{"formula": "RbK2AuSi4", "sg": "Pmmn, #59", "xc": "r2SCAN+rVV10", "formation energy per atom [eV per atom]": -0.2}
{"formula": "K2Au3Tl", "sg": "R-3m", "xc": "DFT-PBE", "formation energy per atom [eV per atom]": -0.2}
{"formula": "Co3Be2Si", "sg": "Fd-3m, #227", "xc": "DFT-r2SCAN", "formation energy per atom [eV per atom]": 0.0}
{"formula": "Al2AsTe", "sg": "P63/mmc, #194", "xc": "DFT-r2SCAN", "formation energy per atom [eV per atom]": -0.5}
{"formula": "cesium dichlorobromide", "sg": "R-3m, #166", "xc": "DFT-PBE", "formation energy per atom [eV per atom]": -1.1}
{"formula": "Cs2NaTiBr6", "sg": "Fm-3m, #225", "xc": "r2SCAN+rVV10", "formation energy per atom [eV per atom]": -1.8}
{"formula": "BaCuBS3", "sg": "P21/c, #14", "xc": "DFT-r2SCAN", "formation energy per atom [eV per atom]": -1.1}
{"formula": "lithium cyanide", "sg": "Pmmn, #59", "xc": "DFT-HSE06", "formation energy per atom [eV per atom]": -0.2, "experiment": "LiCN (Pnma): formation enthalpy = -121 kJ/mol"}
{"formula": "Lu2Pt2Sn", "sg": "P42/mnm", "xc": "DFT-r2SCAN", "formation energy per atom [eV per atom]": -1.2}
{"formula": "MgNi5O6", "sg": "C2/m", "xc": "r2SCAN+U", "formation energy per atom [eV per atom]": -1.5}
{"formula": "Sc3CoC4H", "sg": "Immm, #71", "xc": "DFT-PBE", "formation energy per atom [eV per atom]": -0.4}
{"formula": "olivine Mn2GeS4", "xc": "r2SCAN+rVV10", "formation energy per atom [eV per atom]": -0.8}
{"formula": "α-PdBi2", "sg": "C2/m, #12", "xc": "DFT-PBE", "formation energy per atom [eV per atom]": -0.2}
{"formula": "fcc lithium", "xc": "DFT-r2SCAN", "formation energy per atom [eV per atom]": 0.0}
{"formula": "CaNbF7", "sg": "Pmmn", "xc": "DFT-HSE06", "formation energy per atom [eV per atom]": -3.6}
{"formula": "Rb2Pd3Se4", "sg": "Fmmm", "xc": "r2SCAN+rVV10", "formation energy per atom [eV per atom]": -0.8}